DFT results

formula  space group  system  theory  remark  energy relative to the C2 order [meV/atom]
TaNb3P4  P1  Cm order  WC  doubtful: it includes the strain energy of another functional's geometry  -0.066
Ga2Al2NP3  Fmm2  -  PBEsol+D3  doubtful: it includes the strain energy of another functional's geometry  -0.114
Li2TaNbO6  C2/c  -  r2SCAN  doubtful: it includes the strain energy of another functional's geometry  0.312
TaNbP2  P1, No. 1  -  r2SCAN  doubtful: it includes the strain energy of another functional's geometry  -0.219
Mg3Zn5O8  Amm2, No. 38  -  r2SCAN  doubtful: it includes the strain energy of another functional's geometry  2.130
Sc3InGa2N6  C2/c  -  PBEsol  -  -7.276